{"compound": "NbTiN2", "space_group": "P-6m2, #187", "method": "DFT (PBE)", "remark": "without LO-TO splitting", "highest zone-center phonon [cm⁻¹]": 612}
{"compound": "graphite (C)", "space_group": "P63/mmc", "system": "sheet, 1 layer", "method": "rev-vdW-DF2", "remark": "doubtful: differences from other cells or methods may come from unequal k-meshes, smearings or other settings; without LO-TO splitting", "highest zone-center phonon [cm⁻¹]": 1564}